Computed values

tungsten carbide (WC) (space group P$\bar{6}$m2), unsupported (11$\bar{2}$0) film with a thickness of 3.06 nm, made, 21 atomic layers thick, [0001] transport at 300 K, states projected onto atom-centered spheres
functional: r2SCAN meta-GGA
remark: magnetic here, unlike the bulk, perhaps spuriously; functionals differ widely on its moments
relative surface-state contribution to the ballistic conductance (states with over 75% weight within 5 Å of the surface): 48 %